When Mg2NF (#166) is calculated with DFT (r2SCAN), the E_f is -1.92 eV/atom.